Computed values

r²SCAN run on the Σ9 (110) twist grain boundary in bcc Mo (remark: this method missed its lab check) finished: specific grain boundary energy = 1.217 J/m^2, areal excess volume = 0.14 Å
r2SCAN on r2SCAN+rVV10 geometries run on free-standing (01-11) film of 6 cation layers cut from hexagonal (P-3m1) La2O3, indexed on a 3.9 × 3.9 × 6.1 Å cell, 2×1 cell, with 5 H2O taken up on each face per 55 Å² cell (remark: the same calculation in r2SCAN+rVV10 missed its lab check) finished: surface energy (mean of both faces, relative to the crystal and free H2O at 0 K) = -0.8 J/m^2, binding energy per adsorbed H₂O relative to the pristine film (negative for favorable binding) = -1.055 eV
r2SCAN with spin–orbit coupling + Boltzmann transport with a constant relaxation time run on PtPb₂ (I4/mcm), r2SCAN structure (remark: the same calculation in r2SCAN missed its lab check on Hall coefficients for a constant mean free path; the mean Hall coefficient's sign depends on the scattering that is assumed) finished: ordinary low-field Hall coefficient R_H for B ∥ a at 295 K (negative for electrons) = 1.71 ×10⁻¹⁰ m³/C, low-field ordinary R_H (295 K, H ∥ c) = 0.673 ×10⁻¹⁰ m³/C, ordinary R_H at 295 K (low-field limit, directional average, negative if electron-like) = 1.36 ×10⁻¹⁰ m³/C
r2SCAN+rVV10 run on AlMe3 adsorbed on bare In0.5Ga0.5As(110), coverage 0.69 per nm², intact (remark: the alloy is an ordered stand-in) finished: slab deformation energy = 0.58 eV, adsorbate distortion energy = 2.38 eV, adsorbate-slab interaction energy, excluding deformation energies = -4.24 eV, nonlocal dispersion component of E_ads = -0.36 eV
r²SCAN run on •Si≡N3 defect near the interface of Si₃N₄ on polar-face Al₀.₂₅Ga₀.₇₅N, 5.1 Å into the amorphous Si3N4 from interface 2, the N face, (000-1), of Al0.25Ga0.75N against Si3N4, total charge 0, reaction: Si-H + H′2 → Si-H′ + HH′ (remark: one path at one site in one model; the products have a lower arrangement; only H's modes are counted; not checked against measurements) finished: zero-point energy correction to the forward activation energy, with hydrogen = -0.016 eV, forward-barrier shift from zero-point motion with deuterium = -0.012 eV, ZPE correction to the reverse activation energy (H) = -0.088 eV, zero-point energy correction to the reverse barrier for deuterium = -0.062 eV, ZPE correction to ΔE_rxn with ordinary hydrogen (protium) = 0.072 eV, ZPE correction to the reaction energy (D) = 0.051 eV
r2SCAN-D4//ωB97X-D3(BJ) run on gas-phase ligand exchange between HfF₄ and SiH₂Cl₂ to form HfClF₃ and SiH₂ClF (remark: not checked against measurements) finished: heat of reaction ΔH at 298 K = -23.0 kJ mol⁻¹
HSE06 on r2SCAN geometries run on InGaZnO₄ (amorphous, quench rate = 270 K/ps), O atom (bonded to 2 Ga and 1 Zn at 1.86 to 1.94 Å), defect-free, quenched sample 2 (remark: such values missed their lab check; a learned potential made the glass) finished: oxygen-17 quadrupolar coupling C_Q = 5.56 MHz
r2SCAN-D4//ωB97X-D3(BJ) run on gaseous AlMe3(OMe2), name: (dimethyl ether)trimethylaluminium (remark: not checked against measurements) finished: vertical ionisation energy (VIE) = 8.45 eV, adiabatic ionization energy (AIE) = 7.61 eV, adiabatic EA with the anion optimized to a complex of weakly interacting fragments = 0.83 eV, VDE (fragmented anion, loosely held together) = 3.48 eV